Hf3Zr2N5 [Immm] (-1% biaxial strain in the (100) plane) was studied in PET-OMAD-S (machine-learned potential), where its V/N equals 11.4 Å3/atom. ZrNbCN [P4/mmm] (+0.5% biaxial strain in the (001) plane) was studied in DFT-PBEsol, where its lattice parameter along the a axis equals 3.222 Å, its unit-cell parameter c equals 4.471 Å, its ρ equals 7.520 g/cc, its ⟨d_NN⟩ equals 2.236 Å, its min. Nb–1NN distance equals 2.236 Å and its longest center-to-vertex distance in the Nb coordination polyhedron equals 2.278 Å. Within HSE06@PBE, an isolated sheet of MoSSe (+6% in-plane biaxial strain) is found to have a calculated E_g (direct) of 1.389 eV. Within DFT (LDA), AlIn₂P₃ [I4̄m2] is found to have a calculated E_g (direct) of 1.157 eV.